Relaxed structures from a DFT study of Cr on Al's site at the threading edge (a-type) dislocation in AlN (P63mc)

They can include metastable forms and reference structures, such as a clean host or a free molecule. Learned potentials proposed many of the starting structures, and made any amorphous part.

The defect in the perfect supercell (Al335CrN336, charge -1, net moment 4 μB), relaxed in r2SCAN:
672
Lattice="17.088 -18.8346 0 20.1949 18.8346 0 0 0 9.9566" pbc="T T T"
N 15.529 -14.34 1.883
N 18.647 -14.34 1.883
N 21.756 -14.346 1.879
N 10.869 -11.656 1.883
N 13.974 -11.651 1.883
N 17.088 -11.653 1.878
N 20.203 -11.651 1.883
N 23.307 -11.656 1.883
N 9.318 -8.968 1.884
N 12.424 -8.964 1.884
N 15.533 -8.965 1.883
N 18.643 -8.965 1.883
N 21.753 -8.964 1.885
N 24.858 -8.967 1.885
N 7.767 -6.279 1.884
N 10.873 -6.276 1.885
N 13.98 -6.276 1.885
N 17.088 -6.276 1.885
N 20.196 -6.276 1.885
N 23.304 -6.276 1.885
N 26.409 -6.277 1.885
N 29.515 -6.28 1.885
N 6.215 -3.59 1.883
N 9.322 -3.587 1.884
N 12.428 -3.587 1.885
N 15.535 -3.587 1.886
N 18.642 -3.587 1.886
N 21.748 -3.587 1.886
N 24.855 -3.587 1.886
N 27.961 -3.588 1.885
N 31.067 -3.591 1.883
N 1.559 -0.907 1.883
N 4.665 -0.899 1.878
N 7.771 -0.897 1.883
N 10.876 -0.897 1.885
N 13.982 -0.897 1.886
N 17.088 -0.897 1.886
N 20.195 -0.897 1.886
N 23.301 -0.897 1.886
N 26.407 -0.897 1.885
N 29.512 -0.897 1.883
N 32.617 -0.9 1.878
N 35.723 -0.907 1.883
N 3.118 1.794 1.883
N 6.225 1.796 1.883
N 9.327 1.795 1.885
N 12.431 1.794 1.886
N 15.536 1.793 1.886
N 18.641 1.793 1.887
N 21.747 1.793 1.886
N 24.852 1.793 1.886
N 27.956 1.794 1.885
N 31.058 1.796 1.883
N 34.164 1.793 1.883
N 7.773 4.487 1.883
N 10.878 4.485 1.885
N 13.983 4.484 1.886
N 17.088 4.483 1.886
N 20.194 4.483 1.886
N 23.3 4.483 1.886
N 26.405 4.484 1.885
N 29.51 4.486 1.883
N 32.616 4.488 1.879
N 9.324 7.177 1.885
N 12.429 7.174 1.886
N 15.535 7.173 1.886
N 18.641 7.172 1.886
N 21.747 7.173 1.886
N 24.853 7.174 1.885
N 27.959 7.176 1.884
N 10.876 9.866 1.885
N 13.981 9.863 1.885
N 17.088 9.862 1.885
N 20.194 9.861 1.885
N 23.301 9.862 1.885
N 26.408 9.864 1.885
N 18.641 12.55 1.883
N 15.533 12.55 1.885
N 21.748 12.55 1.883
N 24.856 12.551 1.884
N 17.084 15.236 1.883
N 20.195 15.239 1.879
N 23.305 15.236 1.883
N 17.087 -17.041 1.978
Al 13.984 -15.249 2.462
Al 17.088 -15.249 2.467
Al 20.192 -15.248 2.462
Al 12.427 -12.557 2.47
Al 15.533 -12.555 2.465
Al 18.643 -12.554 2.465
Al 21.749 -12.557 2.47
Al 10.873 -9.865 2.473
Al 13.979 -9.864 2.473
Al 17.088 -9.868 2.47
Al 20.197 -9.864 2.473
Al 23.303 -9.865 2.473
Al 26.409 -9.866 2.474
Al 9.32 -7.175 2.474
Al 12.426 -7.174 2.474
Al 15.534 -7.176 2.473
Al 18.642 -7.176 2.474
Al 21.749 -7.174 2.474
Al 24.856 -7.175 2.475
Al 27.963 -7.175 2.474
Al 4.66 -4.486 2.473
Al 7.766 -4.484 2.473
Al 10.873 -4.484 2.474
Al 13.981 -4.485 2.474
Al 17.088 -4.485 2.475
Al 20.195 -4.485 2.475
Al 23.303 -4.484 2.475
Al 26.41 -4.484 2.475
Al 29.517 -4.484 2.474
Al 3.108 -1.795 2.465
Al 6.212 -1.793 2.47
Al 9.319 -1.793 2.473
Al 12.427 -1.794 2.475
Al 15.534 -1.794 2.475
Al 18.641 -1.794 2.475
Al 21.748 -1.794 2.475
Al 24.856 -1.793 2.475
Al 27.963 -1.793 2.474
Al 31.071 -1.793 2.47
Al 34.175 -1.796 2.465
Al 1.551 0.898 2.466
Al 4.662 0.897 2.465
Al 7.769 0.898 2.473
Al 10.875 0.897 2.474
Al 13.982 0.896 2.475
Al 17.088 0.896 2.476
Al 20.195 0.896 2.476
Al 23.301 0.896 2.475
Al 26.408 0.897 2.475
Al 29.514 0.897 2.473
Al 32.62 0.897 2.465
Al 35.731 0.898 2.467
Al 6.214 3.589 2.47
Al 9.321 3.588 2.474
Al 12.428 3.587 2.475
Al 15.535 3.587 2.476
Al 18.641 3.587 2.476
Al 21.748 3.587 2.475
Al 24.855 3.587 2.475
Al 27.962 3.588 2.473
Al 31.069 3.588 2.47
Al 7.768 6.279 2.473
Al 10.875 6.278 2.474
Al 13.981 6.278 2.475
Al 17.088 6.277 2.475
Al 20.195 6.277 2.475
Al 23.301 6.278 2.475
Al 26.408 6.278 2.474
Al 29.515 6.278 2.473
Al 12.428 8.968 2.475
Al 15.535 8.968 2.475
Al 18.641 8.968 2.475
Al 21.748 8.968 2.474
Al 24.855 8.968 2.474
Al 27.962 8.968 2.474
Al 13.981 11.658 2.474
Al 17.088 11.658 2.474
Al 20.195 11.658 2.473
Al 23.301 11.659 2.473
Al 26.409 11.658 2.474
Al 15.534 14.348 2.473
Al 18.642 14.35 2.47
Al 21.747 14.35 2.47
Al 20.195 17.044 2.462
N 13.975 -15.243 4.361
N 17.088 -15.237 4.38
N 20.201 -15.243 4.361
N 12.424 -12.553 4.37
N 21.752 -12.553 4.37
N 15.532 -12.546 4.365
N 18.644 -12.546 4.365
N 10.872 -9.864 4.373
N 13.979 -9.86 4.372
N 17.088 -9.861 4.371
N 20.198 -9.86 4.372
N 23.304 -9.863 4.373
N 26.41 -9.865 4.374
N 9.32 -7.174 4.374
N 12.427 -7.172 4.374
N 15.534 -7.172 4.373
N 18.642 -7.172 4.374
N 21.75 -7.172 4.374
N 24.856 -7.174 4.374
N 27.962 -7.176 4.374
N 4.663 -4.489 4.372
N 7.769 -4.485 4.373
N 10.875 -4.483 4.374
N 13.981 -4.483 4.374
N 17.088 -4.483 4.375
N 20.195 -4.483 4.375
N 23.302 -4.483 4.375
N 26.408 -4.484 4.374
N 29.514 -4.486 4.373
N 3.114 -1.801 4.365
N 6.217 -1.795 4.371
N 9.323 -1.794 4.373
N 12.429 -1.793 4.375
N 15.535 -1.794 4.375
N 18.641 -1.793 4.375
N 21.748 -1.793 4.375
N 24.854 -1.794 4.375
N 27.96 -1.794 4.374
N 31.066 -1.796 4.372
N 34.168 -1.801 4.365
N 1.562 0.892 4.38
N 4.67 0.894 4.365
N 7.773 0.897 4.372
N 10.878 0.897 4.374
N 13.983 0.897 4.375
N 17.088 0.896 4.375
N 20.194 0.896 4.375
N 23.3 0.896 4.375
N 26.405 0.896 4.374
N 29.509 0.896 4.372
N 32.613 0.894 4.365
N 35.72 0.892 4.381
N 6.219 3.589 4.37
N 9.324 3.588 4.373
N 12.43 3.587 4.375
N 15.535 3.587 4.375
N 18.641 3.586 4.375
N 21.747 3.586 4.375
N 24.853 3.587 4.375
N 27.959 3.588 4.373
N 31.064 3.589 4.37
N 7.771 6.28 4.373
N 10.876 6.278 4.374
N 13.982 6.277 4.375
N 17.088 6.276 4.375
N 20.194 6.276 4.375
N 23.301 6.277 4.375
N 26.407 6.278 4.374
N 29.513 6.279 4.373
N 12.428 8.968 4.375
N 15.534 8.966 4.375
N 18.641 8.966 4.374
N 21.748 8.966 4.374
N 24.855 8.967 4.374
N 27.961 8.969 4.374
N 13.98 11.656 4.374
N 17.087 11.656 4.373
N 20.194 11.655 4.373
N 23.302 11.656 4.373
N 26.41 11.657 4.373
N 15.531 14.345 4.372
N 18.64 14.345 4.37
N 21.749 14.345 4.37
N 20.195 17.033 4.361
Al 17.088 -17.041 4.961
Al 21.747 -14.351 4.958
Al 15.531 -14.347 4.952
Al 18.645 -14.347 4.951
Al 10.874 -11.66 4.961
Al 13.981 -11.659 4.959
Al 17.088 -11.662 4.96
Al 20.195 -11.659 4.959
Al 23.302 -11.66 4.962
Al 9.32 -8.969 4.963
Al 12.427 -8.968 4.962
Al 15.535 -8.97 4.962
Al 18.641 -8.97 4.962
Al 21.749 -8.968 4.963
Al 24.856 -8.969 4.963
Al 7.766 -6.278 4.963
Al 10.873 -6.277 4.963
Al 13.981 -6.279 4.963
Al 17.088 -6.279 4.963
Al 20.195 -6.279 4.963
Al 23.303 -6.278 4.964
Al 26.41 -6.278 4.964
Al 29.516 -6.278 4.963
Al 6.212 -3.586 4.962
Al 9.319 -3.587 4.963
Al 12.427 -3.588 4.964
Al 15.534 -3.588 4.964
Al 18.641 -3.588 4.964
Al 21.749 -3.588 4.964
Al 24.856 -3.587 4.964
Al 27.963 -3.587 4.963
Al 31.07 -3.587 4.962
Al 1.554 -0.901 4.952
Al 4.658 -0.895 4.96
Al 7.766 -0.896 4.962
Al 10.873 -0.897 4.963
Al 13.981 -0.898 4.964
Al 17.088 -0.898 4.965
Al 20.195 -0.898 4.965
Al 23.302 -0.897 4.964
Al 26.409 -0.897 4.964
Al 29.517 -0.896 4.962
Al 32.625 -0.896 4.96
Al 35.729 -0.901 4.952
Al 3.111 1.795 4.951
Al 6.214 1.794 4.959
Al 9.321 1.794 4.963
Al 12.428 1.793 4.964
Al 15.535 1.793 4.965
Al 18.641 1.793 4.965
Al 21.748 1.793 4.965
Al 24.855 1.793 4.964
Al 27.962 1.794 4.963
Al 31.069 1.793 4.959
Al 34.172 1.795 4.952
Al 7.767 4.484 4.962
Al 10.874 4.484 4.963
Al 13.981 4.484 4.964
Al 17.088 4.484 4.965
Al 20.195 4.484 4.965
Al 23.302 4.484 4.964
Al 26.409 4.484 4.963
Al 29.516 4.484 4.962
Al 32.624 4.484 4.958
Al 9.321 7.175 4.963
Al 12.428 7.175 4.964
Al 15.535 7.175 4.964
Al 18.641 7.174 4.964
Al 21.748 7.174 4.964
Al 24.855 7.175 4.964
Al 27.962 7.175 4.963
Al 10.875 9.866 4.964
Al 13.981 9.865 4.964
Al 17.088 9.865 4.963
Al 20.195 9.865 4.963
Al 23.302 9.865 4.963
Al 26.409 9.865 4.963
Al 15.534 12.556 4.963
Al 18.641 12.557 4.962
Al 21.748 12.557 4.961
Al 24.855 12.556 4.962
Al 17.088 15.247 4.959
Al 20.195 15.248 4.958
Al 23.302 15.247 4.959
N 15.519 -14.339 6.841
N 18.657 -14.338 6.841
N 1.555 -0.916 6.841
N 35.727 -0.916 6.841
N 3.125 1.802 6.841
N 34.158 1.802 6.841
N 17.088 -17.041 6.89
N 21.757 -14.345 6.857
N 10.869 -11.656 6.861
N 13.975 -11.652 6.857
N 17.088 -11.658 6.861
N 20.201 -11.652 6.858
N 23.307 -11.656 6.861
N 9.318 -8.967 6.862
N 12.424 -8.965 6.862
N 15.534 -8.966 6.862
N 18.642 -8.966 6.862
N 21.752 -8.964 6.862
N 24.858 -8.967 6.863
N 7.767 -6.279 6.863
N 10.873 -6.276 6.863
N 13.981 -6.276 6.863
N 17.088 -6.276 6.863
N 20.196 -6.276 6.863
N 23.303 -6.276 6.863
N 26.409 -6.277 6.864
N 29.515 -6.279 6.863
N 6.215 -3.589 6.861
N 9.321 -3.587 6.863
N 12.428 -3.587 6.864
N 15.535 -3.587 6.864
N 18.642 -3.587 6.864
N 21.748 -3.587 6.864
N 24.855 -3.587 6.864
N 27.961 -3.588 6.863
N 31.067 -3.59 6.862
N 4.661 -0.897 6.861
N 7.77 -0.897 6.861
N 10.876 -0.897 6.863
N 13.982 -0.897 6.864
N 17.088 -0.897 6.864
N 20.195 -0.897 6.865
N 23.301 -0.897 6.864
N 26.407 -0.897 6.863
N 29.513 -0.898 6.862
N 32.621 -0.898 6.861
N 6.223 1.796 6.857
N 9.326 1.795 6.862
N 12.431 1.794 6.864
N 15.536 1.793 6.864
N 18.641 1.793 6.865
N 21.747 1.793 6.864
N 24.852 1.793 6.864
N 27.957 1.794 6.862
N 31.06 1.795 6.858
N 7.773 4.487 6.861
N 10.878 4.485 6.863
N 13.983 4.484 6.864
N 17.088 4.483 6.864
N 20.194 4.483 6.864
N 23.3 4.483 6.864
N 26.405 4.484 6.863
N 29.51 4.486 6.861
N 32.614 4.489 6.857
N 9.324 7.177 6.863
N 12.429 7.174 6.864
N 15.535 7.173 6.864
N 18.641 7.172 6.864
N 21.747 7.173 6.864
N 24.853 7.174 6.863
N 27.959 7.176 6.862
N 10.876 9.866 6.864
N 13.981 9.863 6.863
N 17.087 9.862 6.863
N 20.194 9.861 6.863
N 23.301 9.862 6.863
N 26.408 9.864 6.863
N 18.64 12.55 6.861
N 15.533 12.551 6.862
N 21.749 12.55 6.861
N 24.856 12.552 6.861
N 17.085 15.238 6.858
N 20.195 15.237 6.857
N 23.304 15.239 6.857
Al 13.981 -15.247 7.446
Al 17.088 -15.218 7.446
Al 20.195 -15.247 7.445
Al 12.427 -12.556 7.449
Al 21.749 -12.556 7.449
Al 1.578 0.883 7.446
Al 35.704 0.882 7.446
Al 6.214 3.588 7.449
Al 31.069 3.588 7.449
Al 18.641 14.349 7.449
Al 21.748 14.35 7.449
Al 20.195 17.041 7.446
Al 15.53 -12.558 7.454
Al 18.646 -12.557 7.454
Al 10.873 -9.865 7.451
Al 13.979 -9.865 7.451
Al 17.088 -9.869 7.452
Al 20.197 -9.865 7.451
Al 23.303 -9.865 7.452
Al 26.409 -9.865 7.452
Al 9.32 -7.175 7.452
Al 12.426 -7.174 7.452
Al 15.534 -7.176 7.452
Al 18.641 -7.176 7.452
Al 21.749 -7.174 7.452
Al 24.856 -7.174 7.453
Al 27.963 -7.175 7.453
Al 4.66 -4.486 7.451
Al 7.766 -4.483 7.452
Al 10.873 -4.484 7.452
Al 13.981 -4.485 7.453
Al 17.088 -4.486 7.453
Al 20.195 -4.485 7.453
Al 23.303 -4.484 7.453
Al 26.41 -4.484 7.453
Al 29.517 -4.484 7.452
Al 3.103 -1.796 7.454
Al 6.211 -1.792 7.451
Al 9.319 -1.793 7.452
Al 12.427 -1.794 7.453
Al 15.534 -1.795 7.454
Al 18.641 -1.795 7.454
Al 21.748 -1.794 7.454
Al 24.856 -1.794 7.453
Al 27.964 -1.793 7.452
Al 31.072 -1.792 7.452
Al 34.179 -1.797 7.454
Al 4.661 0.901 7.454
Al 7.768 0.898 7.451
Al 10.875 0.897 7.452
Al 13.981 0.896 7.454
Al 17.088 0.896 7.454
Al 20.195 0.896 7.454
Al 23.301 0.896 7.454
Al 26.408 0.897 7.452
Al 29.515 0.898 7.451
Al 32.622 0.901 7.454
Al 9.321 3.588 7.452
Al 12.428 3.587 7.453
Al 15.535 3.587 7.454
Al 18.641 3.587 7.454
Al 21.748 3.587 7.454
Al 24.855 3.587 7.453
Al 27.962 3.588 7.452
Al 7.768 6.279 7.451
Al 10.875 6.278 7.453
Al 13.981 6.278 7.453
Al 17.088 6.277 7.454
Al 20.195 6.277 7.453
Al 23.301 6.278 7.453
Al 26.408 6.278 7.452
Al 29.515 6.278 7.451
Al 12.428 8.968 7.453
Al 15.535 8.968 7.453
Al 18.641 8.968 7.453
Al 21.748 8.968 7.452
Al 24.855 8.968 7.452
Al 27.962 8.968 7.452
Al 13.981 11.658 7.452
Al 17.088 11.658 7.452
Al 20.195 11.659 7.451
Al 23.302 11.659 7.451
Al 26.408 11.659 7.452
Al 15.535 14.349 7.451
N 13.967 -15.239 9.343
N 20.209 -15.239 9.343
N 17.089 -15.066 9.294
N 12.418 -12.549 9.348
N 21.758 -12.549 9.349
N 13.974 -9.852 9.35
N 17.088 -9.858 9.35
N 4.667 -4.497 9.35
N 6.22 -1.797 9.35
N 1.71 0.807 9.294
N 35.572 0.806 9.294
N 6.225 3.592 9.349
N 31.058 3.592 9.349
N 18.64 14.338 9.349
N 21.75 14.338 9.349
N 20.195 17.025 9.343
N 15.513 -12.524 9.35
N 18.663 -12.524 9.35
N 10.87 -9.862 9.351
N 20.203 -9.852 9.35
N 23.306 -9.861 9.351
N 26.411 -9.864 9.352
N 9.32 -7.174 9.352
N 12.425 -7.169 9.352
N 15.534 -7.171 9.352
N 18.642 -7.171 9.352
N 21.751 -7.169 9.352
N 24.857 -7.173 9.353
N 27.962 -7.176 9.353
N 7.769 -4.486 9.351
N 10.874 -4.483 9.352
N 13.981 -4.482 9.353
N 17.088 -4.483 9.353
N 20.195 -4.482 9.353
N 23.302 -4.482 9.353
N 26.408 -4.484 9.353
N 29.513 -4.487 9.352
N 3.123 -1.828 9.35
N 9.324 -1.794 9.352
N 12.43 -1.793 9.353
N 15.535 -1.793 9.353
N 18.642 -1.793 9.354
N 21.748 -1.793 9.354
N 24.853 -1.794 9.353
N 27.958 -1.795 9.352
N 31.062 -1.798 9.35
N 34.159 -1.829 9.35
N 4.699 0.9 9.35
N 7.783 0.897 9.35
N 10.881 0.897 9.352
N 13.984 0.897 9.353
N 17.089 0.896 9.354
N 20.194 0.896 9.354
N 23.299 0.896 9.353
N 26.402 0.897 9.352
N 29.5 0.897 9.35
N 32.584 0.899 9.35
N 9.327 3.589 9.352
N 12.431 3.587 9.353
N 15.536 3.586 9.354
N 18.641 3.586 9.354
N 21.747 3.586 9.354
N 24.852 3.587 9.353
N 27.956 3.588 9.351
N 7.773 6.282 9.351
N 10.877 6.278 9.352
N 13.982 6.277 9.353
N 17.088 6.276 9.353
N 20.194 6.276 9.353
N 23.3 6.276 9.353
N 26.406 6.278 9.352
N 29.51 6.281 9.351
N 12.428 8.967 9.353
N 15.534 8.966 9.353
N 18.641 8.965 9.353
N 21.748 8.965 9.352
N 24.855 8.966 9.352
N 27.961 8.968 9.352
N 13.978 11.654 9.352
N 17.086 11.653 9.352
N 20.194 11.652 9.351
N 23.303 11.653 9.351
N 26.411 11.655 9.351
N 15.527 14.336 9.35
Cr 17.086 -17.041 9.912
Al 15.534 -14.34 9.932
Al 18.643 -14.339 9.932
Al 21.751 -14.349 9.934
Al 10.871 -11.658 9.94
Al 17.088 -11.664 9.932
Al 23.305 -11.658 9.94
Al 13.972 -11.649 9.939
Al 20.204 -11.649 9.939
Al 9.319 -8.968 9.941
Al 12.424 -8.964 9.941
Al 15.534 -8.969 9.939
Al 18.642 -8.969 9.939
Al 21.752 -8.964 9.941
Al 24.857 -8.968 9.942
Al 7.766 -6.278 9.941
Al 10.872 -6.276 9.941
Al 13.98 -6.278 9.941
Al 17.088 -6.279 9.941
Al 20.195 -6.278 9.942
Al 23.303 -6.276 9.942
Al 26.41 -6.277 9.942
Al 29.516 -6.278 9.941
Al 6.212 -3.587 9.939
Al 9.319 -3.586 9.941
Al 12.427 -3.587 9.942
Al 15.534 -3.588 9.942
Al 18.641 -3.588 9.942
Al 21.749 -3.588 9.942
Al 24.856 -3.587 9.942
Al 27.963 -3.587 9.941
Al 31.07 -3.588 9.939
Al 1.562 -0.902 9.932
Al 4.656 -0.894 9.932
Al 7.767 -0.896 9.939
Al 10.874 -0.897 9.941
Al 13.981 -0.897 9.942
Al 17.088 -0.898 9.943
Al 20.195 -0.898 9.943
Al 23.302 -0.897 9.943
Al 26.409 -0.897 9.942
Al 29.516 -0.896 9.939
Al 32.627 -0.895 9.932
Al 35.721 -0.903 9.933
Al 3.117 1.79 9.932
Al 6.227 1.797 9.939
Al 9.326 1.794 9.941
Al 12.43 1.794 9.942
Al 15.535 1.793 9.943
Al 18.641 1.793 9.943
Al 21.747 1.793 9.943
Al 24.853 1.794 9.942
Al 27.957 1.794 9.941
Al 31.056 1.796 9.939
Al 34.166 1.79 9.933
Al 7.77 4.487 9.94
Al 10.876 4.485 9.942
Al 13.982 4.484 9.943
Al 17.088 4.484 9.943
Al 20.195 4.484 9.943
Al 23.301 4.484 9.943
Al 26.407 4.485 9.942
Al 29.513 4.486 9.94
Al 32.62 4.486 9.934
Al 9.323 7.176 9.941
Al 12.428 7.174 9.942
Al 15.535 7.174 9.943
Al 18.641 7.174 9.943
Al 21.748 7.174 9.942
Al 24.854 7.174 9.942
Al 27.961 7.175 9.941
Al 10.875 9.866 9.942
Al 13.981 9.864 9.942
Al 17.088 9.864 9.942
Al 20.195 9.864 9.941
Al 23.301 9.864 9.941
Al 26.409 9.864 9.941
Al 15.533 12.551 9.941
Al 18.642 12.553 9.94
Al 21.748 12.553 9.94
Al 24.857 12.552 9.941
Al 17.084 15.234 9.939
Al 20.195 15.245 9.935
Al 23.306 15.235 9.939
